Computed values

[rev-vdW-DF2//r2SCAN+rVV10] clean α-MoO3(010), ligand transfer O* + CF4 → O-CF3* + F*, which hands F to a top Mo atom (originally bonded to 6 O), 1.29 nm² cell (remark: not checked against measurements; the slab may be too thin): adsorption energy before reaction (negative if bound) = -0.11 eV, reaction energy from the separated reactants to the product = 0.47 eV
[RPBE//r2SCAN+rVV10] OH-terminated α-cristobalite SiO2(101) with 4.9 OH nm⁻² as single silanols, reaction O-H* + SiH2(NEt2)2 → O-SiH(NEt2)2* + H2 (first ligand exchange), 1.63 nm² cell (remark: not checked against measurements): reactant adsorption energy (negative if bound) = 0.21 eV, E(separated products) − E(separated reactants) = -0.59 eV, energy of reaction ΔEr at the most favourable site studied (reactants and products both separated) = -0.41 eV, reaction energy from isolated reactants to adsorbed products (before desorption) = -0.35 eV, energy change on desorption of the product molecule (adsorbed → gas) = -0.24 eV
[rev-vdW-DF2//r2SCAN+rVV10] amorphous-phase Al2O3, θ(F) = 7.2 nm⁻², ligand transfer F* + AlH(CH3)2 → H* + AlF(CH3)2, which hands H to a top Al atom (originally bonded to 2 O and 2 F), 1.11 nm² cell (remark: not checked against measurements; one patch of a glass that a learned potential made; the surface is metastable, as it has a lower form): adsorption energy before reaction (negative if bound) = -1.54 eV, E_rxn, isolated reactants to isolated products = -0.20 eV
[r2SCAN+rVV10] H-terminated Ge(100)-(2×1) with one H per dimer atom, reaction Ge-H* + AlMe3 → Ge-AlMe2* + CH4 (ligand exchange on a hydrogen-ended surface), 1.28 nm² cell (remark: not checked against measurements): adsorption energy before reaction (negative if bound) = -0.58 eV, energy of reaction between isolated reactants and isolated products = -0.94 eV, reaction energy from separated reactants to adsorbed products, before desorption = -1.17 eV, energy needed to release the adsorbed product into the gas phase = 0.23 eV
[ωB97M-V//r2SCAN+rVV10] hydrogen-passivated silicon (110) surface, reaction SiCl2(g) + H* → SiHCl2* (insertion in a surface bond) at a surface Si atom, 1.25 nm² cell (remark: not checked against measurements): adsorption energy before reaction (negative if bound) = -0.38 eV, reaction energy relative to the separated reactants = -1.70 eV
[RPBE//r2SCAN+rVV10] OH-terminated amorphous HfO2 (6.7 OH/nm²), reaction O-H* + AlEt3 → O-AlEt2* + C2H6 (first ligand exchange), 1.19 nm² cell (remark: not checked against measurements; one patch of a glass that a learned potential made): adsorption energy before reaction (negative if bound) = -0.26 eV, energy of reaction between isolated reactants and isolated products = -2.17 eV, energy of reaction from isolated reactants to isolated products, at the best site identified = -2.36 eV, reaction energy from separated reactants to adsorbed products, before desorption = -2.01 eV, energy needed to release the adsorbed product into the gas phase = -0.16 eV
[ωB97M-V//r2SCAN+rVV10] Cl-covered Si(001)-2×1, reaction GeH2(g) + Cl* → GeH2Cl* (insertion in a surface bond) at a surface Ge atom next to Si, 2.36 nm² cell (remark: not checked against measurements): adsorption energy before reaction (negative if bound) = -0.48 eV, reaction energy relative to the separated reactants = -2.08 eV
[r2SCAN+rVV10] β-Si3N4(0001) with 6.0 NH2 and 6.0 NH per nm², reaction N-H* + MgCp2 → N-Mg(C5H5)* + CpH (first ligand exchange), 1.50 nm² cell (remark: not checked against measurements): adsorption energy before reaction (negative if bound) = -0.73 eV, energy of reaction between isolated reactants and isolated products = 0.19 eV, energy of reaction from isolated reactants to isolated products, at the best site identified = -0.21 eV, reaction energy from separated reactants to adsorbed products, before desorption = 0.42 eV
[r2SCAN+rVV10] otherwise clean mixed-dimer GaP(001)-(2×4) surface, reaction PH3(g) + CH3* → PH2* + CH4(g) (exchange with a surface group; the molecule's H atom bonds to the surface group's C atom, and the rest of the molecule stays on the surface) at a surface Ga atom, a neighbouring P bears H, 2.36 nm² cell (remark: not checked against measurements): adsorption energy before reaction (negative if bound) = -0.67 eV, energy of reaction between isolated reactants and isolated products = -0.87 eV, reaction energy from separated reactants to adsorbed products, before desorption = -1.00 eV, energy needed to release the adsorbed product into the gas phase = 0.13 eV
[rev-vdW-DF2//r2SCAN+rVV10] clean GaAs(001) with the β2(2×4) reconstruction, reaction Ga(C2H5)3(g) → Ga(C2H5)2* + C2H5* (dissociative adsorption; Ga(C2H5)2 goes to the As atom and C2H5 to the Ga atom) at a threefold atom at the trench's edge and the dimer atom that it bears (bare Ga and bare As), 2.55 nm² cell (remark: not checked against measurements): adsorption energy before reaction (negative if bound) = -0.83 eV, reaction energy relative to the separated reactants = -1.43 eV
[r2SCAN+rVV10] clean 2×1 surface of pseudomorphic Si0.75Ge0.25(001) with the Si in-plane lattice parameter (in-plane strain −1.0%), reaction Si2H6(g) → Si2H5* + H* (dissociative adsorption) at the two atoms of one dimer (bare Ge and bare Ge), 2.36 nm² cell (remark: not checked against measurements; one random arrangement of the alloy): adsorption energy before reaction (negative if bound) = -0.59 eV, reaction energy relative to the separated reactants = -1.91 eV
[ωB97M-V//r2SCAN+rVV10] H-covered 4H-SiC(000-1) with bilayer steps, reaction CH4(g) + H* → CH3* + H2(g) (exchange with a surface group; the two bonds swap partners) at a surface Si atom at a step's edge, 2.62 nm² cell (remark: not checked against measurements): adsorption energy before reaction (negative if bound) = -0.18 eV, energy of reaction between isolated reactants and isolated products = 0.35 eV, reaction energy from separated reactants to adsorbed products, before desorption = 0.30 eV, energy needed to release the adsorbed product into the gas phase = 0.06 eV